Simulation summary

Crystal, Space group, System, Functional, Remark, Result
Ge, -, "substitutional Si impurity neighboring a substitutional Si impurity, at the measured lattice, charge 0, D3d symmetry, local vibrational mode: the 3rd highest of 3, shared by the defect's Si and Si, 2-fold degenerate", r2SCAN, -, "fraction of the mode's kinetic energy on the other of the two defect Si atoms 0.38; fraction of the mode's kinetic energy on one of the two Si atoms of the defect 0.38; kinetic energy fraction of the mode localised on the largest contributor of the 4 Ge neighbours at 2.42 Å from the defect Si 0.04; fraction of the mode's kinetic energy on a Ge atom 2.41 Å from the defect's Si atom (larger fraction of 2 such atoms) 0.04; lower of the kinetic energy distribution (KED) fractions for the 2 germanium atoms 2.41 Å from the defect's silicon 0.04; squared amplitude of the normalized mass-weighted eigenvector on a Ge atom 2.42 Å from the defect Si, 2nd largest of 4 such values 0.04"
InP, -, "P on the In site neighboring P on the In site, charge +2, Cs symmetry, local vibrational mode: the 7th highest of 12 found about its light atoms, mostly of atoms other than the defect's P and P, in a phonon gap", r2SCAN, "the defect has a further local mode, which wasn't calculated; further local modes may be missing; may depend on the cell's size and k-points", E_kin(atom)/E_kin(mode) for one P at 2.25 Å from the defect P 0.32; E_kin(atom)/E_kin(mode) for one P at 2.23 Å from the defect P 0.28; mode KE fraction on P at 2.28 Å from the defect P (maximum over 2 such atoms) 0.13; fraction of the mode's kinetic energy on a P atom 2.28 Å from the defect P (smaller fraction of 2 such atoms) 0.13
GaN, -, "Be dopant on a Ga site neighboring an As dopant on a N site, charge +1, Cs symmetry, local vibrational mode: the 7th highest of 7, in a phonon gap", r2SCAN, the structure may be metastable in r2SCAN; the structure changed as it relaxed, squared amplitude of the normalised mass-weighted eigenvector on one N atom at a distance of 1.71 Å from the defect Be 0.31; KE(defect Be)/KE(mode) 0.13; squared amplitude of the normalised mass-weighted eigenvector on one As atom at a distance of 2.31 Å from the defect Be 0.10; kinetic energy distribution (KED) fraction for the more strongly contributing of 2 N atoms located 1.70 Å from the defect Be 0.08; kinetic energy distribution (KED) fraction for one gallium atom in the vicinity of the defect 0.07; KE(N)/KE(mode) for N at 1.70 Å from defect Be (lower ratio of 2 such atoms) 0.04
zinc-blende AlAs, F-43m, "O on As's site next to O on As's site, charge +2, C2v symmetry, local vibrational mode: the 7th highest of 10 found about its light atoms, in a phonon gap", r2SCAN, further local modes may be missing, fraction of the mode's kinetic energy on the other of the two defect O atoms 0.23; fraction of the mode's kinetic energy on one of the two O atoms of the defect 0.22; kinetic energy distribution (KED) fraction for one arsenic atom in the vicinity of the defect 0.08; fraction of the mode's kinetic energy on an Al atom 1.94 Å from the defect's O (largest fraction among 4 such atoms) 0.08; fraction of the mode's kinetic energy on an Al atom 1.94 Å from the defect's O (2nd largest fraction among 4 such atoms) 0.07; mode kinetic energy fraction on Al at 1.94 Å from the defect O atom (3rd highest value among 4 such neighbors) 0.07
4H-SiC, P63mc, "P on C's site next to Si on C's site, 4H polytype, charge +1, Cs symmetry, local vibrational mode: the highest of 3, in a phonon gap", r2SCAN, -, KE(defect Si)/KE(mode) 0.47; E_kin(atom)/E_kin(mode) for one Si at 2.14 Å from the defect Si 0.14; fraction of the mode's kinetic energy on one Si atom 2.15 Å from the defect Si (largest among 3 such atoms) 0.10; proportion of the mode's vibrational kinetic energy localised on one Si neighbour 2.15 Å from the Si of the defect (2nd highest of 3 such neighbours) 0.09; 3rd largest fractional contribution to the kinetic energy of the mode among the 3 silicon atoms 2.15 Å from the defect's silicon atom 0.05; inclination to the c axis of the motion of the silicon atom in the defect 46 °
hexagonal La2O3, -, "H interstitial defect neighboring an Al dopant on a La site, charge -1, Cs symmetry, local vibrational mode: the highest of 7", r2SCAN, -, KE(defect H)/KE(mode) 0.97; inclination to the c axis of the motion of the hydrogen atom in the defect 90 °
cubic diamond (C), -, "H interstitial defect neighboring a substitutional S impurity, charge 0, Cs symmetry, local vibrational mode: the 2nd highest of 3, a bend or wag of H across its bond to S", r2SCAN, -, KE(defect H)/KE(mode) 0.96; angle of the mode eigenvector to a ⟨110⟩ axis at the defect's hydrogen atom 2 °
alpha-quartz GeO2, P3121, "Si dopant on a Ge site neighboring a Si dopant on a Ge site, charge 0, C1 symmetry, local vibrational mode: the 14th highest of 16, in a phonon gap", r2SCAN, -, mode kinetic energy fraction on the 4th largest contributor of the 4 O neighbours 1.63 Å from the defect's Si 0.05; fraction of the mode's kinetic energy on the other of the two defect Si atoms 0.05; mode kinetic energy fraction on O at 1.62 Å from the defect Si atom (3rd highest value among 3 such neighbors) 0.02
HfZrO4, Pc, "C on O's site next to Si on Hf's site, polar orthorhombic phase, Hf and Zr in alternate (001) planes, charge -2, at a 4-fold site of O, C1 symmetry, local vibrational mode: the 3rd highest of 3", r2SCAN, the structure may be metastable in r2SCAN; may lie within the host's longitudinal optical band, squared amplitude of the normalised mass-weighted eigenvector on one O atom at a distance of 1.68 Å from the defect Si 0.26; squared amplitude of the normalised mass-weighted eigenvector on one O atom at a distance of 1.70 Å from the defect Si 0.20; KE(defect Si)/KE(mode) 0.19; KE(defect C)/KE(mode) 0.10
GaAs, -, "O dopant on an As site neighboring As on the Ga site, charge +1, C3v symmetry, local vibrational mode: the only one, 2-fold degenerate", r2SCAN, -, "KE(defect O)/KE(mode) 0.92; kinetic energy fraction of the mode localised on the largest contributor of the 3 Ga neighbours at 2.00 Å from the defect O 0.02; squared amplitude of the normalized mass-weighted eigenvector on a Ga atom 2.00 Å from the defect O, 2nd largest of 3 such values 0.02; squared amplitude of the normalised mass-weighted eigenvector on a Ga atom 2.00 Å from the defect O, 3rd largest of 3 such values 0.02"
ferroelectric orthorhombic HfO2, -, "H interstitial defect neighboring a C dopant on an O site, charge +3, at a 3-fold site of O, C1 symmetry, local vibrational mode: the 3rd highest of 5, a bend or wag of H across its bond to C", r2SCAN, -, KE(defect H)/KE(mode) 0.74; KE(defect C)/KE(mode) 0.19; squared amplitude of the normalised mass-weighted eigenvector on one O atom at a distance of 1.46 Å from the defect C 0.04; squared amplitude of the normalised mass-weighted eigenvector on one O atom at a distance of 1.44 Å from the defect C 0.03
AlN, -, "C dopant on an Al site, charge 0, Cs symmetry, local vibrational mode: the highest of 3", r2SCAN, -, KE(defect C)/KE(mode) 0.66; squared amplitude of the normalised mass-weighted eigenvector on one N atom at a distance of 1.49 Å from the defect C 0.12; kinetic energy distribution (KED) fraction for the more strongly contributing of 2 N atoms located 1.50 Å from the defect C 0.07; KE(N)/KE(mode) for N at 1.50 Å from defect C (lower ratio of 2 such atoms) 0.05; inclination to the c axis of the motion of the carbon atom in the defect 20 °
β-Ga2O3, C2/m, "Zr on Ga's site next to interstitial H, charge 0, at a 6-fold site of Ga, Cs symmetry, local vibrational mode: the highest of 3", r2SCAN, -, KE(defect H)/KE(mode) 0.95; kinetic energy distribution (KED) fraction for the more strongly contributing of 2 O atoms located 2.15 Å from the defect H 0.02; KE(O)/KE(mode) for O at 2.15 Å from defect H (lower ratio of 2 such atoms) 0.02
CdTe, -, "P dopant on a Te site neighboring an As dopant on a Te site, charge +1, Cs symmetry, local vibrational mode: the 4th highest of 4, mostly of atoms other than the defect's P", r2SCAN, -, squared amplitude of the normalised mass-weighted eigenvector on one As atom at a distance of 2.31 Å from the defect P 0.69; fraction of the mode's kinetic energy on a nearby Cd atom (larger contribution of 2 such atoms) 0.11; fraction of the mode's kinetic energy on a nearby Cd atom (smaller contribution of 2 such atoms) 0.11; KE(defect P)/KE(mode) 0.02
GaP, -, "O dopant on a P site neighboring an O dopant on a P site, charge +2, C2v symmetry, local vibrational mode: the 6th highest of 6 found about its light atoms, shared by the defect's O and O, in a phonon gap", r2SCAN, -, fraction of the mode's kinetic energy on a Ga atom 2.03 Å from the defect's O atom (4th largest fraction among 4 such atoms) 0.03; angle of the mode eigenvector to a ⟨111⟩ axis at the second of the defect's two oxygen atoms 6 °
ZnO, -, "S dopant on an O site neighboring an Ag dopant on a Zn site, charge 0, nearly C3v symmetry, local vibrational mode: the highest of 3, mainly a stretch of Ag-S, in a phonon gap", r2SCAN, -, KE(defect S)/KE(mode) 0.77; squared amplitude of the normalised mass-weighted eigenvector on one Ag atom at a distance of 2.34 Å from the defect S 0.10; fraction of the mode's kinetic energy on a Zn atom 2.26 Å from the defect's S atom (larger fraction of 2 such atoms) 0.04; lower of the kinetic energy distribution (KED) fractions for the 2 zinc atoms 2.26 Å from the defect's sulfur 0.03; inclination to the c axis of the motion of the sulfur atom in the defect 8 °